{"formula": "monoclinic Sc8GaTe3", "sg": "Pm", "xc": "r2SCAN", "E_f [eV atom⁻¹]": -0.84}
{"formula": "PdCuSn2", "sg": "P21/m", "xc": "r2SCAN", "E_f [eV atom⁻¹]": -0.18}
{"formula": "rhombohedral Au2BiSb2", "sg": "R-3m", "xc": "r2SCAN+rVV10", "E_f [eV atom⁻¹]": 0.02}
{"formula": "tetragonal K2ScAlO4", "sg": "I-4", "xc": "r2SCAN", "E_f [eV atom⁻¹]": -2.85}